When the reaction Se-Se + H2S → Se-SH + H-Se of one molecule with one Se-Se bond in amorphous phase of GeSe₂ (at one 2.34 Å bond picked for a low transition state and for a low product, with the attacked Se bonded to 1 Se and 1 Ge, and the leaving Se to 1 Se and 1 Ge at an angle of 101° to the bond) is calculated with r²SCAN+rVV10 (remark: barely checked against measurements; a learned potential made the glass; other bonds change too; probably about 0.2 eV too low, to judge by coupled cluster on molecules; a higher saddle may lie on the way), the barrier to reaction from the molecule's energetically most favourable state beside the bond is 1.20 eV.
When the etch step *AlF2 + HF(g) → *AlF2-F + H (on 1 O), where F is shared with Al (HF splitting its H-F bond; once the site has reacted with 2 HF) on amorphous Al₂O₃ (bare surface) (at a site with one Al that starts bonded to F at 1.67, F at 1.75, O at 1.87, O at 1.89 and O at 1.94 Å, 1.11 nm² cell) is calculated with RPBE//r²SCAN+rVV10 (remark: not checked against measurements; a barrierless path may exist; a higher saddle may lie on the way; one patch of a glass that a learned potential made; the molecule first splits at other atoms; the saddle covers only a later part of the step), the activation barrier from an intermediate is 0.64 eV and the E(TS) − E(separated reactants) is -0.46 eV.